Calculated properties

bare MgO(100), surface Mg atom (bonded to H and 5 O; 0.1 Å above the adsorbate-free surface's top heavy atom; one of 3 alike) beside reacted trisilylamine (rearranged), coverage 0.71 per nm² by r²SCAN on r²SCAN+rVV10 geometries (remark: other products may be lower) → atoms-in-molecules (AIM) charge on Mg in the ground state 1.67 e, atoms-in-molecules (AIM) charge on Mg with the core vacancy present and its charge counted 2.24 e, highest minus lowest initial-state Mg 2p3/2 core-level shift (CLS) among like atoms 0.27 eV
single Mg atom on freestanding monolayer h-BN with a tetravacancy (one B and its three nearest neighbours missing), at the relaxed adatom position by r²SCAN+rVV10 → net Bader charge of Mg 0.23 e, Hirshfeld spin moment of Mg 0.00 Bohr magnetons, total spin magnetic moment 0 Bohr magnetons, d_min(Mg–B) 3.02 angstrom